According to PBEsol ΔSCF on r2SCAN+rVV10 geometries, a surface Zr atom (bonded to 6 O, and to O of the adsorbate; 1.3 Å below the adsorbate-free surface's top heavy atom) beside intact adsorbed EtOH on clean m-ZrO2(-111) (coverage 0.75 per nm²) (remark: its lab check passed, but had no case like this; less sure for a transition metal in a compound) has a Zr 3d5/2 binding energy shift relative to the substrate peak of 0.04 eV.